Simulation summary

Formula, Symmetry, Theory, Valence-band spin splitting Δv [meV], VB spin-splitting coefficient α [eV Å], Spin splitting ΔCB [meV], Spin-splitting coefficient αCB [eV Å]
Hf7SiO16, P-1, r2SCAN + spin-orbit coupling, 0.00, 0.00, 0.00, 0.00
copper phosphide Cu2P7, "C2/m, no. 12", r2SCAN + spin-orbit coupling, 0.00, 0.00, 0.00, 0.00